Computed values

r²SCAN run on LiSr2Ge3 (Fmmm) finished: volume = 25.0 A^3/atom
r²SCAN run on Co2SbAs (P-6m2) finished: volume = 15.0 A^3/atom
r²SCAN run on SrPtHg8 (P4/mmm) finished: volume = 24.5 A^3/atom
r²SCAN run on hexagonal Ca2PdSiC6 (P-6m2) finished: volume = 13.6 A^3/atom
r²SCAN+rVV10 run on rhombohedral RbC4H (R-3m) finished: volume = 16.5 A^3/atom
r²SCAN run on SrNi2Si2 (I4/mmm) finished: volume = 16.7 A^3/atom
r²SCAN run on Cs2Rb2(N3)3Cl (Pn-3) finished: volume = 22.4 A^3/atom
r²SCAN+D4 run on La2ZnO2I4 (P-4m2) finished: volume = 30.1 A^3/atom